CsBiMo2O8 (P-3m1) | DFT-LDA | E_f: -2.20 eV per atom
TaSnSe4 (P2/m, monoclinic) | PBE+D3(BJ) | E_f: -0.54 eV per atom